## TaSiC2 [P3m1], P3m1-ordered, unlike-pair fraction 12%
DFT-PBE results
remark: doubtful: the average over energy may be far from the value at the Fermi level itself, and can even change the other way
electronic density of states near the Fermi level (within about 0.4 eV): 0.226 states/eV per atom

## Si8C5Ge3 [Pm], under an applied pressure of 10 GPa
DFT-PBEsol results
electronic density of states near the Fermi level (within about 0.4 eV): 0.183 states/eV per atom

## Hf3NbO8 [P2/m]
DFT-r2SCAN results
remark: doubtful
electronic density of states near the Fermi level (within about 0.4 eV): 0.236 states/eV per atom

## RuCo11 [Pmm2], -3% equibiaxial strain in (001)
PW91 results
electronic density of states near the Fermi level (within about 0.4 eV): 1.181 states/eV per atom
degree of spin polarisation around EF: -22.90 %
highest spin magnetic moment among all atomic sites: 1.576 μB